According to r²SCAN, a Zn atom (bonded to 4 O; 3.87 Å from the defect) at an O vacancy (charge 0; the missing O was bonded to 1 In and 2 Ga; nearest metals In at 1.2 Å, Ga at 1.6 Å, Ga at 3.2 Å, Ga at 3.3 Å and Ga at 3.4 Å) in a-InGaZnO (In:Ga:Zn = 1:4:1) (remark: not checked against measurements; a learned potential made the glass; includes a lasting rearrangement of the glass; with the core hole its sign may differ) has an initial-state Zn 1s binding energy relative to the average for zinc in the defect-free film of 0.09 eV and an initial-state Zn 1s core-level shift (CLS) from the same atom's binding energy in the pristine structure of -0.07 eV.
According to r²SCAN ΔSCF on r²SCAN+rVV10 geometries, an O atom (in a molecule with no bond to the surface; bonded to C; accepting an H bond from O) of intact adsorbed CF3COOH on TMS-functionalized α-cristobalite SiO2(101) with 2.4 O-TMS and 2.4 OH per nm² (coverage = 0.61/nm2) (remark: its lab check passed, but had no case like this; one of several forms of this termination; at best metastable, as a reacted form is lower) has an O 1s BE (vs. E_vac of the adsorbate-free surface, one-point calibration to experiment) of 537.97 eV, a XPS chemical shift of O 1s from the substrate component of 0.70 eV, an initial-state contribution to the substrate-referenced oxygen 1s binding-energy shift of 0.62 eV and a final-state component of the O 1s CLS (referenced to the substrate line) of 0.08 eV.
At the r²SCAN on r²SCAN+rVV10 geometries level, tungsten substituted on the hafnium site at the 180° domain wall on (100) in ferroelectric Pca2_1 HfO2 (defect at (0, 0, 0) of the nonpolar prototype cell, charge state +2, one per 51 Å² of a wall that preserves the tetragonal pattern and polar-layer registry) (remark: not checked against measurements; uncorrected for its images' field, which can attract the wall) shows a magnitude of the energy change of the defect from one domain to the other of 0.009 eV.
According to LAK on r²SCAN geometries, an O atom (bonded to 1 In and 2 Ga; 3.24 Å from the defect) at interstitial H (charge -1; as a hydroxyl; nearest metals Ga at 2.4 Å, Ga at 2.5 Å, In at 2.6 Å, Ga at 3.0 Å and Ga at 3.1 Å) in indium gallium oxide (amorphous, 1 In per 5 Ga) (remark: such values missed their lab check; a learned potential made the glass; metals trap two of the electrons, and in HSE06 such forms are almost never as stable as charge +1) has an oxygen-17 quadrupolar coupling C_Q of 4.87 MHz.
At the HSE level, a Se–vacancy defect pair (Se(P)–V(P)) in InP (charge +1, spin 1/2, about C1 symmetry, nucleus: P with 4 In at 2.54 to 2.57 Å, 6.46 Å from the atom with the most spin) (remark: this charge is never the stable one) shows a ∫(ρ↑ − ρ↓) dV over the atom's Voronoi cell of 0.061 electrons, a s-orbital spin population in the atom's PAW sphere of 0.007 electrons, a PAW-sphere p spin population of the atom of 0.029 electrons and a d contribution to the site's PAW-sphere spin magnetisation of 0.001 electrons.
At the r²SCAN level, CdTe (F-43m) (in shear on (110) along [1-10], other stresses relaxed) (remark: this method missed its lab check; in r2SCAN an instability sets in before the peak) shows a theoretical shear strength at the first true-stress peak of 3.44 GPa and a ratio of ideal shear strength to shear modulus of 0.405.
According to LAK ΔSCF on r²SCAN geometries, a Ga atom (neighbours O at 1.87, 1.88, 1.90, 1.91 and 2.15 Å; nearest metal Zn at 3.02 Å) in a-InGaZnO (In:Ga:Zn = 3:2:1) (no defects, quench #6) (remark: not checked against measurements; a learned potential made the glass) has a ΔE_B(Ga 2p) with respect to the pristine-film Ga average of -0.11 eV.
According to r²SCAN, a Si dangling bond (backed by three Si, a centre of the Pb family) near the interface of SiO2 on Si(001) (0.9 Å into the Si from interface 1, total charge 0, reaction: Si-H + HF → Si-F + H2) (remark: one path at one site in one model; not checked against measurements) has a forward activation energy of 1.41 eV, a barrier height for the reverse reaction of 2.24 eV and a reaction energy ΔE_r (E_FS − E_IS) of -0.83 eV.
According to r²SCAN+rVV10, a tetragonal P4mm BaTiO3(001) ferroelectric capacitor with Pt(001) electrodes under short-circuit boundary conditions (17 cation planes thick, ending in BaO, fcc Pt strained to fit the film, abrupt single-domain model, with Pb in place of all the outermost cations at its top interface, at the top electrode) (remark: this method missed its lab check; includes any change in the interface's bonding) has an n-type Schottky barrier for P away from the electrode relative to P toward it of 0.23 eV and an eff. screening length of 0.029 Å.
At the PBEsol on r²SCAN geometries level, one impact of a neutral 50 eV Ar atom on pristine (-111) facet of m-HfO2 (incident at 75° from the normal, on a line that passes 0.52 Å from O at the top and 1.84 Å from Hf 0.9 Å below the top, slab at 0 K, at the moment of the greatest force on the projectile) (remark: not checked against measurements; one trajectory, not a mean) shows a P.E. w.r.t. the resting slab and a non-interacting projectile of 13.37 eV.
At the HSE level, a vanadium atom occupying a Ge lattice site in Ge4SSe3 (P-1) (ordered alloy, Wyckoff position 2i with 1 S and 2 Se neighbors at an average distance of 2.53 Å) (remark: this method missed its lab check) shows a stable dopant charge state q (the only one) of 0.00 e.
At the ωB97M-V//ωB97X-D3(BJ) level, the gas-phase dissociative ionization e⁻ + MnCp(CO)2(NH3) → MnCp(CO)2 + NH3⁺ + 2 e⁻ (remark: not checked against measurements; the double hybrid and the other functionals disagree; a ground state's spin is unsure) shows a thermochemical threshold at 0 K of 11.11 eV.
At the r²SCAN level, a vacant C site at the Si-core 30° Shockley partial dislocation in CSi (F-43m) (Burgers vector 1/6⟨112⟩, line along ⟨110⟩, glide plane (111), core structure: glide set, with its core atoms paired along the line, one defect per 12.3 Å of line) shows a distance from the dislocation core center to the most stable site, q = +1 of 1.6 Å and an excess Voronoi volume, in the undecorated dislocation core, of the lowest-energy site for defect charge +1 of -1.8 %.
At the LAK on r²SCAN geometries level, a metal with a share of the trapped electrons at an O vacancy holding one H (charge -1; with two electrons trapped on metals) in amorphous InGaZnO4 (cooled at 270 K/ps) (remark: such values missed their lab check; a learned potential made the glass; most sites may ionize in a larger cell; most sites include a lasting rearrangement of the glass; most sites are probably less stable than at charge +1) shows a ⁶⁷Zn nuclear quadrupole coupling constant C_Q (mean absolute value, 11 sites with Zn in that position) of 23.4 MHz, a ⁶⁷Zn C_Q magnitude (min of 11 Zn sites) of 14.8 MHz, a max abs(C_Q) of ⁶⁷Zn over 11 sites where the atom is Zn of 44.3 MHz and a 1σ spread in the magnitude of C_Q(⁶⁷Zn) across 11 Zn sites of 9.2 MHz.
According to PBEsol on HSE06 geometries, a C–N defect pair (C(Ge)–N(Ge)) in Ge (at the measured lattice, charge -2, spin 1/2, about C1 symmetry, nucleus: Ge with 4 Ge at 2.45 to 2.54 Å, 5.61 Å from the atom with the most spin) (remark: probably depends on the cell's size) has a ∫(ρ↑ − ρ↓) dV over the atom's Voronoi cell of 0.053 electrons.
At the PBE0-D3(BJ)//ωB97X-D3(BJ) level, the post-reaction complex of the ligand exchange WH3Cl3 + BH3 → WH4Cl2 + BH2Cl in the gas phase (calculated as a singlet) (remark: not checked against measurements) shows an enthalpy minus the summed enthalpies of the isolated reactants, all at 298 K of -119.9 kJ mol⁻¹.